We ran GGA-PBE on Ni8Ge5Si3 [No. 6] and found that its average bond length from Ni to its 10 closest atoms is 2.553 angstrom.
When W2Mo [No. 164] is calculated with PET-OMAD-S (machine-learned potential), the volume per atom is 15.6 Å³/atom.
We ran DFT-LDA on Ge on the Al site in AlBN2 [No. 160] (site fraction 1/7) (remark: doubtful) and found that its total magnetic moment per cell is 0.000 μ_B and its largest atomic spin magnetic moment is 0.000 μ_B.
When neutral Se on the Mo site in a sheet of molybdenum diselenide (cell size N_atoms = 36) is calculated with DFT-LDA, the electron affinity is 5.02 eV.
We ran GGA-PBE on a (001)-oriented film of dicopper antimonide (film thickness ~12 Å) and found that its work function Φ is 4.55 eV.
We ran GGA-PBE on the neutral N vacancy (next to 2 Nb and 4 Ta) in TaNbN2 [No. 25] (supercell size: 32 atoms, reference: pure elements) and found that its E_f is 4.53 eV.
We ran r²SCAN on LiAgTa2O6 [No. 155] and found that its volume per atom is 11.5 Å³/atom.
We ran MS2 on the (11-20) surface of TiTaSi2 [P-6m2] (5.8 Å film) and found that its work function Φ is 3.49 eV.